Within DFT (r2SCAN), CaPd4Al in P4/mmm is found to have a bulk modulus of 120 GPa.
Within DFT (r2SCAN), Hf4Si3As5 in Pmm2 is found to have a bulk modulus of 129 GPa.